Computed values

r²SCAN+rVV10//rev-vdW-DF2 predicts that CH2NH(a) → CH2N(a) + H(a) on the Co(0001) facet (remark: the same calculation in rev-vdW-DF2 missed its lab check) has an energy barrier for the surface reaction from the adsorbed initial state of 0.88 eV and an E_TS − E(gas-phase reactant) of -0.82 eV. rev-vdW-DF2 gives Ti(CH3)Cl3(ads) → Ti(CH2)Cl3(ads) + H(ads) on Al-terminated γ-TiAl(110) (remark: this method missed its lab check) an energy barrier for the surface reaction from the adsorbed initial state of 1.41 eV and an E_TS − E(gas-phase reactant) of -0.95 eV. r²SCAN+rVV10//rev-vdW-DF2 predicts that the reaction CH3CCHCCH2* → CH2CCHCCH2* + H* on Al/Sc-terminated Al3Sc(111) (remark: the same calculation in rev-vdW-DF2 missed its lab check) has an energy barrier for the surface reaction from the adsorbed initial state of 0.91 eV. r²SCAN+rVV10//rev-vdW-DF2 gives CH3C(CH2)NC(a) → CH3C(CH2)N(a) + C(a), NiSi(111), Ni/Si termination (remark: the same calculation in rev-vdW-DF2 missed its lab check; the surface itself rearranges; the barrier may be far too high, as the path may not begin at the reactant's lowest pose) an energy barrier for the surface reaction from the adsorbed initial state of 1.53 eV. optB88-vdW//rev-vdW-DF2 predicts that SiBr3I* → SiBr3* + I* on the Si-terminated NbSi2(10-12) surface (remark: the same calculation in rev-vdW-DF2 missed its lab check) has an energy barrier for the surface reaction from the adsorbed initial state of 0.09 eV and an E_TS − E(gas-phase reactant) of -0.66 eV. rev-vdW-DF2 predicts that H abstraction from adsorbed cyclopentadiene by the Ru(10-15) surface to form Cp(ads) and H(ads) (remark: this method missed its lab check) has an energy barrier for the surface reaction from the adsorbed initial state of 0.48 eV and an E_TS − E(gas-phase reactant) of -2.35 eV. optB88-vdW//rev-vdW-DF2 predicts that the dissociation of adsorbed cyclo[C(CH2CH3)(SiH2)CHCHCHCH] into adsorbed EtCp and SiH2 on the Ni-terminated δ-Ni2Si(100) surface (lattice parameters b < a < c) (remark: the same calculation in rev-vdW-DF2 missed its lab check) has an energy barrier for the surface reaction from the adsorbed initial state of 1.10 eV. r²SCAN+rVV10//rev-vdW-DF2 gives TaF2* → TaF* + F* on the N-terminated ε-TaN(10-11) surface (remark: the same calculation in rev-vdW-DF2 missed its lab check) an energy barrier for the surface reaction from the adsorbed initial state of 0.66 eV. optB88-vdW//rev-vdW-DF2 gives CHCHCHCHC(ads) → CHCHCHC(ads) + CH(ads) on mixed-terminated (N/Ti) TiN(100) (remark: the same calculation in rev-vdW-DF2 missed its lab check) an energy barrier for the surface reaction from the adsorbed initial state of 1.18 eV. rev-vdW-DF2 gives the reaction CFCCHC(CF2)O* → CF2CCHCCF* + O* on Al-terminated θ-CuAl2(001) (remark: this method missed its lab check) an energy barrier for the surface reaction from the adsorbed initial state of 1.16 eV. r²SCAN+rVV10//rev-vdW-DF2 predicts that the surface reaction COH_ads → CO_ads + H_ads on CoAl(110), Al/Co termination (remark: the same calculation in rev-vdW-DF2 missed its lab check; the slab's lower magnetic state isn't used) has an energy barrier for the surface reaction from the adsorbed initial state of 0.98 eV. optB88-vdW//rev-vdW-DF2 predicts that CH3C(ads) → CH3(ads) + C(ads) on Al-terminated Al3Ti(110) (remark: the same calculation in rev-vdW-DF2 missed its lab check) has an energy barrier for the surface reaction from the adsorbed initial state of 1.78 eV. RPBE//rev-vdW-DF2 predicts that the reaction AlHI2* → AlI2* + H* on Al/Ir-terminated IrAl(110) (remark: a bond is so stretched that an adsorbate may be little more than its pieces) has an energy barrier for the surface reaction from the adsorbed initial state of 0.18 eV. RPBE//rev-vdW-DF2 gives BHF(a) → BH(a) + F(a) on the Ir(211) facet an energy barrier for the surface reaction from the adsorbed initial state of 1.03 eV. rev-vdW-DF2 gives the surface reaction CH2CCHCC_ads → CHCCHCC_ads + H_ads on NiAl(110), Al/Ni termination (remark: this method missed its lab check) an energy barrier for the surface reaction from the adsorbed initial state of 1.13 eV. rev-vdW-DF2 gives SiF2N(CH3)2* → N(CH3)2* + SiF2* on Ru/Si-terminated RuSi(110) with the CsCl structure (remark: this method missed its lab check) an energy barrier for the surface reaction from the adsorbed initial state of 1.10 eV. rev-vdW-DF2 gives H loss from adsorbed CH2NH2 to give CHNH2* and H* on β-Mo2N(001) with Mo/N termination (remark: this method missed its lab check; the program warned about an electronic state) an energy barrier for the surface reaction from the adsorbed initial state of 0.71 eV. rev-vdW-DF2 gives the breakup of surface-bound CNH2 into adsorbed NH2 and a C adatom on the Si-terminated (011) face of IrSi (unit cell edges b < a < c) (remark: this method missed its lab check) an energy barrier for the surface reaction from the adsorbed initial state of 1.30 eV. optB88-vdW//rev-vdW-DF2 predicts that MoOI* → MoO* + I* on the Si-terminated Mo3Si(110) surface (remark: the same calculation in rev-vdW-DF2 missed its lab check) has an energy barrier for the surface reaction from the adsorbed initial state of 0.57 eV. r²SCAN+rVV10//rev-vdW-DF2 gives the reaction chain-C6* → CCCCC* + C* on Si-terminated PtSi(011) (axes b < a < c) (chain-C6: a chain of bare carbon atoms) (remark: the same calculation in rev-vdW-DF2 missed its lab check) an energy barrier for the surface reaction from the adsorbed initial state of 2.64 eV. r²SCAN+rVV10//rev-vdW-DF2 gives the reaction Al(acac)(CH3)2* → Al(CH3)2* + acac* on Al-terminated RuAl(100) (acac: acetylacetonate) (remark: the same calculation in rev-vdW-DF2 missed its lab check; DFT didn't follow the whole path) an energy barrier for the surface reaction from the adsorbed initial state of 2.16 eV and an E_TS − E(gas-phase reactant) of -0.50 eV. RPBE//rev-vdW-DF2 predicts that N2H4(ads) → NH2NH(ads) + H(ads) on Mo(110) at a Cl precoverage of 8.9 nm⁻² (periodic surface cell of 1.12 square nanometres) (remark: the layer rearranges into a higher form than its reference, and a lower one may exist; the barrier may be too high, as the path starts above the reactants' lowest state; the reactant is unbound in this method, so this means little) has an energy barrier for the surface reaction from the adsorbed initial state of 1.22 eV. r²SCAN+rVV10//rev-vdW-DF2 predicts that scission of surface-bound WO(CH3)F3 into surface-bound WOF3 and CH3 on W(110) (remark: the same calculation in rev-vdW-DF2 missed its lab check) has an energy barrier for the surface reaction from the adsorbed initial state of 0.54 eV. rev-vdW-DF2 predicts that the reaction MoF5* → MoF4* + F* on Si-terminated hexagonal MoSi2(10-11) (remark: this method missed its lab check; the surface itself rearranges; it probably has a faster way to split; further bonds break past the saddle) has an energy barrier for the surface reaction from the adsorbed initial state of 0.13 eV and an E_TS − E(gas-phase reactant) of -2.20 eV.